Within DFT (PBEsol), a H dopant on an O site (site 2 of 2) in YBiV2O8 (I-4m2) (doped with 12.5% hydrogen) is found to have a net spin magnetization integrated over the cell of 1 Bohr magnetons.